First-principles data

Compound; Symmetry; System; Method; Remark; A_iso(⁸⁹Y) [MHz]; ⁸⁹Y uniaxial hyperfine constant (A∥ − a_iso)/2 [MHz]
cubic Y2O3; Ia-3; hydrogen interstitial defect adjacent to a substitutional hafnium impurity at the yttrium site, charge -1, spin 1/2, on the Y site with 6 O at a mean 2.28 Å, about C1 symmetry, nucleus: Y with 6 O at 2.24 to 2.39 Å, 3.81 Å from the atom with the most spin; HSE06; "hardly checked against measurements for such a metal; the orbital term is left out, and may be large; the isotropic part lacks core polarization"; -21.9; -2.68